{"compound": "reaction EtCpH* → (EtCp)* + H* on Al-terminated NiAl(100)", "system": "EtCpH: 1-ethylcyclopentadiene", "method": "optB88-vdW//rev-vdW-DF2", "remark": "not checked against measurements", "energy of reaction with all species adsorbed separately [eV]": -0.24}
{"compound": "SiH2I2* dissociation to SiH2I* + I* over I-precovered (5.6 nm⁻²), Si-terminated tetragonal MoSi2(112)", "system": "1.24 nm² cell", "method": "optB88-vdW//rev-vdW-DF2", "remark": "not checked against measurements; the surface itself rearranges; the layer rearranges into a higher form than its reference, and a lower one may exist; an adsorbed state may be short-lived; the search may have missed a lower arrangement of the layer", "energy of reaction with all species adsorbed separately [eV]": 0.50}